Computed values

PbCd2Se2S (space group Cm) by HSE06 (remark: doubtful: it includes the strain energy of another functional's geometry) -> mixing enthalpy with respect to Imm2 PbCd2S3 and Imm2 PbCd2Se3 0.755 meV atom⁻¹